Calculated properties

crystal; symmetry; case; method; remark; result
ordered PbS0.75Se0.25; No. 47; (001) plane strained biaxially by -3.6%; DFT (PBEsol); -; "energy relative to the unstrained cell 25.39 meV/atom; mean in-plane stress, positive in tension -4.464 GPa"
ordered W0.5Mo0.5O3; No. 103; -1.5% [001] uniaxial strain; AM05; doubtful; hole mass (harmonic mean over directions) 1.738 m_e
ordered Hf0.5Zr0.5SiO4; No. 38; pressurized to 6 GPa; rev-vdW-DF2; -; mean electron mass 0.37 electron masses
Bi2Te2Se; -; sheet, -0.8% biaxial strain in its plane; SCAN; -; calculated smallest direct gap 1.357 eV
Al2In5N7; No. 5; (001) plane strained biaxially by +0.8%; PET-OMat-S (machine-learned potential); -; volume 14.4 Å³ per atom
Cd2PH; No. 187; pressurized to 6 GPa; PBEsol+SOC; -; density of states within about 0.2 eV of the Fermi level 0.090 states/eV per atom
PdPt2TiSi4; No. 6; (001) plane strained biaxially by -4.5%; DFT-LDA; -; volume 14.1 Å³ per atom
ordered Si0.5Sn0.5; No. 186; -; DFT (PBE); -; "density 4.371 g/cm³; mean distance to the nearest neighbour 2.622 Å; lattice constant a 4.275 Å; lattice constant c 7.046 Å; mean distance from the Sn site to its 4 nearest neighbours 2.626 Å"
ordered PtIrSi0.5Ge1.5; No. 6; using the Pt2Ni2SiGe3 cell parameters; r2SCAN meta-GGA; -; "mean distance to the nearest neighbour 2.410 Å; mean distance from the Ir site to its 10 nearest neighbours 2.620 Å"
ZnSnS2; No. 6; -; HSE03; doubtful: the step to a band edge, which was taken from another method's bands, may not hold here; calculated smallest direct gap 0.396 eV
lithium hexafluoroarsenate (LiAsF6); No. 148; using the LiPF6 cell parameters; HSE06@PBE; -; calculated band gap 7.95 eV
ordered Mg0.5Hg0.5Se; No. 160; (0001) plane strained biaxially by +0.8%; DFT (PBE); -; volume 29.1 Å³ per atom